Calculated properties

compound  case  functional  remark  ΔE vs. polar Pca21 film [meV per formula unit]
Hf0.5Zr0.5O2:Mg (6.25 cat%) in the monoclinic P21/c phase with compensating V_O on 3.12% of sites  epitaxially strained to the (111) plane of the polar phase at 0% biaxial strain, in its own lowest-energy orientation, single Hf15Zr15Mg2O62 SQS  DFT-r2SCAN  not checked against measurements; the monoclinic phase is strongly distorted  22.4
tetragonal (P42/nmc) Hf0.5Zr0.5O2:Ba with Ba at a cation-site fraction of 6.25% and compensating V_O at an O-site fraction of 3.12%  epitaxially strained to the (001) plane of the polar phase at 0% biaxial strain, in its own lowest-energy orientation, single Hf15Zr15Ba2O62 SQS  DFT (LDA)  the same calculation in r2SCAN+rVV10 missed its lab check; the tetragonal cell is distorted, and is tetragonal only on average  4.1
polar orthorhombic (Pca21) HfO2 with Sn on 6.25% of the cation sites  clamped to the polar phase's (111) plane at 0% biaxial strain, in its own lowest orientation, one quasi-random Hf30Sn2O64 cell  DFT-PBEsol  not checked against measurements  0.0
ZrO2 in the antipolar Pbca structure with a cation-site Sn doping level of 6.25%  epitaxially strained to the (111) plane of the polar phase at 0% biaxial strain, in its own lowest-energy orientation, single Zr30Sn2O64 SQS  DFT-r2SCAN  not checked against measurements  -5.8